Calculated properties

Formula; Symmetry; Theory; Result
CaAg₆F₁₂; P1; r2SCAN; "average Ag vibrational frequency ω_av 119 cm⁻¹; average Ca vibrational frequency ω_av 235 cm⁻¹; average F vibrational frequency ω_av 229 cm⁻¹"
mercuric sulfate; Pmn2₁; r2SCAN; "average Hg vibrational frequency ω_av 74 cm⁻¹; average S vibrational frequency ω_av 657 cm⁻¹; average O vibrational frequency ω_av 488 cm⁻¹"